Computed values

MnTaB4 (R3m) by MACE-MPA-0 (machine-learned potential) => formation energy from the elements -0.51 eV per atom
SnHfO4 (P-421m) by MACE-MPA-0 (machine-learned potential) => formation energy from the elements -2.73 eV per atom
ZnGeN2 (P-6m2) by SevenNet-l3i5 (machine-learned potential) (remark: doubtful: it includes the strain energy of another functional's geometry) => formation energy from the elements 0.62 eV per atom
PbPd4Si (Pmmn) by MACE-MPA-0 (machine-learned potential) => formation energy from the elements -0.38 eV per atom
ordered In0.375Ga0.625N (Pm) by PW91 => formation energy from the elements -0.41 eV per atom
BiSbSeTe2 (C2/m), ordering with C2/m symmetry, 56% of pairs unlike by LAK (remark: doubtful: it includes the strain energy of another functional's geometry) => formation energy from the elements -0.11 eV per atom
AsP2 (Pa-3) by PBE+D3(BJ) => formation energy from the elements 0.15 eV per atom
Sn2CSi (P-4m2) by PW91 => formation energy from the elements 0.66 eV per atom
RhMnPr2O6 (P21/c) by PBE+U => formation energy from the elements -2.71 eV per atom
VNbSe4 (P21/c) by r2SCAN => formation energy from the elements -0.81 eV per atom
VHfN2 (P4/mmm) by r2SCAN (remark: not the ground state; doubtful: it includes the strain energy of another functional's geometry) => formation energy from the elements -1.65 eV per atom
delta-TiN by PET-MAD-S 1.6 (machine-learned potential) => formation energy from the elements -1.99 eV per atom [expt.: formation enthalpy -80.5 kcal/mol (face-centred cubic)]
ordered PtSi0.25Ge0.75 (Pm) by PBEsol => formation energy from the elements -0.56 eV per atom
CuSnO2 (P4mm) by LDA (remark: doubtful: it includes the strain energy of another functional's geometry) => formation energy from the elements -1.05 eV per atom
ZrAl2SrO6 (P4/mmm) by PW91 => formation energy from the elements -3.17 eV per atom
ScLaCO (R3m) by r2SCAN (remark: doubtful: it includes the strain energy of another functional's geometry) => formation energy from the elements -1.77 eV per atom